r²SCAN+rVV10 run on hydroxylated monoclinic HfO2(-111), with 2.3 terminal OH and 2.3 bridging OH per nm², band of the antisymmetric Si-Cl stretch of Cl bonded to Si (2 modes per cell) at the reacting site after the step O-H* + Si2Cl6 → O-Si(SiCl3)Cl2* + HCl (SiCl3 = trichlorosilyl), 1.3 nm² cell (remark: such values missed their lab check in r2SCAN+rVV10; the product may have lower forms) finished: harmonic wavenumber of the band's lowest mode = 562 cm-1, harmonic wavenumber of the band's highest mode = 575 cm-1
ωB97M-V/SMD//B3LYP-D4 with no outer waters run on the aqueous equilibrium [Cr(H2O)6]³⁺ + C10H12N2O8⁴⁻ ⇌ [Cr(C10H12N2O8)]⁻ + 6 H2O, ligand, in any protonation state: ethylenediaminetetraacetate (remark: this method missed its lab check; the method's mean absolute error on like measurements is 9.3 log units) finished: log10 of the binding constant at 25 °C = 71.2, standard Gibbs energy of reaction at 25 °C = -406.3 kJ/mol
rev-vdW-DF2 run on subsurface interstitial O under the Ru(0001) surface, the most weakly bound atom of an adsorbed layer of 10.5 O atoms/nm² (6 per cell), with the others left on the surface, most stable site up to 2.15 Å deep finished: largest displacement of a host atom (in the cell, from all its O atoms together) = 0.78 Å, strain energy of the host lattice (in the cell, from all its O atoms together) = 3.07 eV
ωB97M-V//ωB97X-D3(BJ) run on the gas-phase ion-pair formation e⁻ + CoH(iPr-amd) → CoH⁻ + iPr-amd⁺ (rearranged) + e⁻, iPr-amd: N,N'-diisopropylacetamidinato (remark: not checked against measurements; a ground state's spin is unsure) finished: thermochemical threshold energy at 0 K = 8.54 eV
LAK on r²SCAN geometries run on amorphous multicomponent oxide with In, Ga and Zn cations in a mole ratio of 1:4:1, Ga atom (bonded to 4 O; 3.78 Å from the defect) at an O vacancy (charge 0; the missing O was bonded to 2 Ga and 1 Zn; nearest metals Zn at 1.3 Å, Ga at 1.5 Å, Ga at 2.9 Å, Ga at 3.2 Å and Ga at 3.3 Å) (remark: such values missed their lab check; a learned potential made the glass) finished: quadrupole coupling C_Q of ⁷¹Ga = 20.9 MHz
DFT-r2SCAN run on an O vacancy near the interface of Hf0.5Zr0.5O2/SiO2 on Si(001), 3.6 Å into the amorphous Hf0.5Zr0.5O2 from interface 2, the first interface of SiO2 with Hf0.5Zr0.5O2, at a site bonded to 1 Hf + 3 Zr (remark: one site in one model; one charge is only metastable; the glass itself may hold the carrier; the defect moves or rebonds away from this site; not converged with the cell's size; a lower structure may be missing; the same calculation in HSE06 missed its lab check) finished: transition level above valence band of Si (+2/0) = 0.82 eV
DD-PBE0 on HSE06 geometries run on HfZrO4 (Pc), Al on Zr's site next to La on Zr's site, polar orthorhombic phase, Hf and Zr in alternate (001) planes, charge -1, spin 1/2, about C1 symmetry, nucleus: Zr with 7 O at 2.06 to 2.22 Å, 2.15 Å from the atom with the most spin (remark: this charge is never the stable one; the isotropic part lacks core polarization) finished: axial ⁹¹Zr hyperfine coupling b (A∥ = a + 2b) = 0.19 MHz
DFT-r2SCAN run on In-Zn-O in the amorphous phase (In:Zn at. ratio 1:3), In atom (bonded to 5 O; to 6 O without the defect; 2.37 Å from the defect) at an O vacancy holding one H (charge +1; as H on metal; the missing O was bonded to 2 In and 2 Zn; nearest metals Zn at 1.9 Å, Zn at 2.2 Å, In at 2.4 Å, In at 2.4 Å and Zn at 3.1 Å) (remark: such values missed their lab check, which had only other elements; a learned potential made the glass) finished: quadrupole coupling C_Q of ¹¹⁵In = -308 MHz, field-gradient asymmetry η = 0.88
rev-vdW-DF2 run on Rh(CO)2 adsorbed on Rh(100) finished: shortest bond from adsorbate Rh to surface Rh = 2.60 Å, shortest bond from adsorbate C to surface Rh = 1.98 Å, Rh-C bond length within the adsorbate = 2.03 Å, C-O bond length within the adsorbate = 1.18 Å
r²SCAN ΔSCF run on Ga₂O₃ in the amorphous state, Ga atom (with a share of the trapped electrons; neighbours O at 1.89, 1.98 and 2.02 Å; nearest metal Ga at 2.52 Å; 1.69 Å from the defect) at an O vacancy (charge 0; the missing O was bonded to 3 Ga; nearest metals Ga at 1.4 Å, Ga at 1.7 Å, Ga at 2.3 Å, Ga at 3.3 Å and Ga at 3.4 Å) (remark: not checked against measurements; a learned potential made the glass; includes a lasting rearrangement of the glass) finished: core-level Ga 2p binding-energy shift (relative to its element's mean in the defect-free film) = -0.66 eV
DFT-PBEsol run on tungsten diffusing along a symmetric Σ3 (112)[11̄0] tilt boundary in FCC iridium (remark: the same calculation in r2SCAN missed its lab check) finished: segregation energy from its most stable site in bulk Ir (negative if bound) = -0.05 eV
rev-vdW-DF2//r²SCAN+rVV10 run on rearranged form of bare C54-TiSi2(001), after adsorbing 5.1 I per nm², reaction I(g) → I(surface), 1.57 nm² cell (remark: not checked against measurements; a rebuilt layer, which a real surface needn't reach) finished: mean reaction energy (from zero up to this coverage) = -3.15 eV
HSE06 on r²SCAN geometries run on amorphous InGaZnO4 (cooled at 3 K/ps), In atom (neighbours O at 2.12, 2.14, 2.15, 2.16, 2.25 and 2.29 Å; nearest metal Ga at 3.17 Å; 4.9 Å from the defect) at an O vacancy holding one H (charge 0; as H on metal; the missing O was bonded to 2 In and 1 Zn; nearest metals In at 1.9 Å, In at 2.1 Å, Zn at 2.1 Å, Ga at 3.3 Å and Zn at 3.4 Å) (remark: not checked against measurements; a learned potential made the glass; it may ionize in a larger cell; this method's Ga and In couplings were 30 to 70% too small in two measured radicals; the isotropic part lacks core polarization; this form is never the stable one in HSE06) finished: isotropic ¹¹⁵In hyperfine coupling = 231 MHz, principal ¹¹⁵In hyperfine value (smallest in size) = 226 MHz, principal ¹¹⁵In hyperfine value (middle in size) = 226 MHz, principal ¹¹⁵In hyperfine value (largest in size) = 242 MHz
r²SCAN+rVV10 run on initially clean GaAs(110) after adsorption of 3.0 F atoms per nm², 1.35 nm² cell (remark: a rebuilt layer, which a real surface needn't reach) finished: mean Bader charge before the modification (surface Ga bonded to 1 F of the added atoms) = 0.70 e, mean Bader charge after the modification (surface Ga bonded to 1 F of the added atoms) = 1.00 e, mean length of the intact back bonds to As before the modification (surface Ga bonded to 1 F of the added atoms) = 2.438 Å, mean length of the intact back bonds to As after the modification (surface Ga bonded to 1 F of the added atoms) = 2.439 Å
B3LYP-D4/C-PCM run on the second transition state in the aqueous cleavage of the In-N bond of In(OH)2(H2O)-NHIn(OH)2(H2O) (a cluster model of InN) by HF, 3 further explicit waters, etchant at 1 mol/L, a path on which the metal first binds the new group; at this point: In-N breaks and H transfer finished: magnitude of the imaginary frequency = 145 cm-1
DFT-r2SCAN run on interstitial H near the interface of SiO2 on relaxed Si0.25Ge0.75(001), 5.7 Å into the amorphous SiO2 from interface 2, bonded to 1 O at charge +1, bonded to 1 Si at charge -1, Fermi level at the VBM of Si0.25Ge0.75, against H2 molecules (remark: one site in one model; not checked against measurements) finished: formation energy (charge +1) = 1.82 eV, formation energy (charge 0) = 2.32 eV